Calculated properties

Q: What does HSE06 give for Cs11KMg2Ge16 in P21?
A: The calculated bandgap is 2.05 eV.

Q: What does HSE06 give for Zn2Be2TeSe3 in Pc?
A: The calculated bandgap is 3.20 eV.